[DD-PBE0 on HSE06 geometries] BN [F-43m], vacancy-magnesium pair (V_N–Mg_B), charge +1, spin 1/2, about C3v symmetry, nucleus: B with 4 N at 1.55 to 1.57 Å, 2.56 Å from the atom with the most spin, mean of 3 alike (remark: the sign means little, as η is near 1): C_Q(¹¹B) = -0.41 MHz
[r²SCAN on HSE06 geometries] 3C-SiC [F-43m], boron-boron pair (B_Si–B_Si), 3C polytype, charge -1, spin 1/2, about Cs symmetry, nucleus: B with 3 C at 1.65 to 1.66 Å, part of the defect, 2.48 Å from the atom with the most spin: C_Q(¹¹B) = 3.73 MHz, spin-up minus spin-down electron count in the atom's Voronoi cell = 0.047 electrons